Simulation summary

a Si vacancy near the SiO2/4H-SiC(1-100) interface (1.0 Å into the 4H-SiC from interface 1, at a site bonded to 3 C + 1 O) was studied in DFT-HSE06 (remark: one site in one model; one charge is only metastable; includes a wider rearrangement of the stack; its rebonding leaves an atom further out short of a bond; not converged with the cell's size; this method missed its lab check; includes rebonding), where its E_opt(-3 → -2) above EV of 4H-SiC equals 2.17 eV, its reorganisation energy released in charge state -2 after vertical charge transition from -3 equals 1.61 eV and its 1D configuration coordinate offset ΔQ, charge states -2/-3 equals 26.3 amu^½ Å.